Simulation summary

Al(NiPr₂)⁺ formation from gas-phase AlCl(NiPr₂) (e⁻ + AlCl(NiPr₂) → Al(NiPr₂)⁺ + Cl + 2e⁻) by PBE0-D3(BJ)//ωB97X-D3(BJ) (remark: not checked against measurements) -> minimum energy thermochemically required for the reaction at 0 K 10.66 eV
bare α-Al2O3(0001), ordered monolayer of the amine C18H39N (R-NH2 → RNH2*, R = octadecyl), 3.41 molecules per nm², 2 per cell by rev-vdW-DF2 (remark: not checked against measurements) -> per-molecule reaction energy ΔEr (from the uncoated surface and gaseous reactant, ΔEr < 0 favorable) -3.19 eV, energy change per unit area on reaction of the gas with the uncoated surface (negative if energy is released) -10.9 eV/nm²
reaction Ir(EtCp)(CO)* → Ir(CO)* + (EtCp)* on Ir(111) by rev-vdW-DF2 -> dTS(Ir-C), breaking bond 3.14 angstrom, magnitude of the TS imaginary frequency with the slab atoms held fixed 43 cm⁻¹, net charge on the adsorbate at the saddle point (Bader partitioning) -0.11 e, ZPE(TS) − ZPE(reactant state) -0.08 eV
c-Si, vanadium in an interstitial position, charge +1, spin 2, about D2d symmetry, nucleus: Si with 4 Si at 2.35 to 2.36 Å, 5.95 Å from the atom with the most spin, mean of 8 alike by DD-PBE0 on HSE06 geometries (remark: the ground state is unsure) -> integrated spin magnetization in the atom's Voronoi volume 0.010 electrons